DFT results

When ordered In0.8Al0.2P in R3m, No. 160 is calculated with r2SCAN+SOC, the effective mass of electrons is 0.11 m_e.

We ran MACE-MPA-0 (machine-learned potential) on Ca3GaO in Pm-3m, No. 221 and found that its lowest zone-center optical phonon frequency (negative if imaginary) is 91.95 cm^-1.

We ran GGA-PBEsol on Mg2HgZnTe4 in Pmm2 (+1.6% biaxial strain in the (100) plane) and found that its ΔE vs. the undeformed cell is 3.521 meV/atom and its average in-plane stress (tensile positive) is 1.092 GPa.

When CoAsS4 in C2/m, No. 12 is calculated with r²SCAN, the effective mass of electrons is 2.13 m_e.

When CoPdCu2N in P4/mmm, No. 123 is calculated with PET-OMat-S (machine-learned potential), the cell volume per atom is 11.4 Å³/atom.

We ran HSE06 on chalcopyrite ZnSnN2 (+0.5% biaxial strain in the (001) plane) and found that its strain perpendicular to the (001) plane is -0.583 %.

We ran PET-OMat-S (machine-learned potential) on Ti5S4 in I4/m, No. 87 and found that its Hill-averaged shear modulus G_H is 53.62 GPa, its Young's modulus (Voigt–Reuss–Hill average) is 136.0 GPa, its stiffness matrix element C11 is 149.0 GPa, its stiffness matrix element C12 is 92.39 GPa, its stiffness matrix element C13 is 50.02 GPa and its stiffness matrix element C33 is 199.3 GPa.

We ran HSE06 on In3AuAs4 in I-42m, No. 121 and found that its cell volume per atom is 27.5 Å³/atom.

When PtGe2 in Pnnm, No. 58 (+2% biaxial strain in the (001) plane) is calculated with HSE06 (remark: doubtful), the ΔE vs. the undeformed cell is 13.19 meV/atom.

When KIrSe2 in R-3m is calculated with r²SCAN, the lowest zone-center optical phonon frequency (negative if imaginary) is 102.5 cm^-1.

When HfTaWMo in Pmmm, No. 47 is calculated with r²SCAN, the DOS within ~0.2 eV of E_F is 1.177 states/eV per atom, the average electron speed at the Fermi level is 5.233 10⁵ m/s, the polarization-averaged intraband plasma energy is 8.102 eV and the mean ρ_0 × λ over crystal directions is 4.862 10⁻¹⁶ Ω m².

We ran GGA-PBEsol on CaSeO4 in Pmn21 and found that its bulk modulus K is 35 GPa.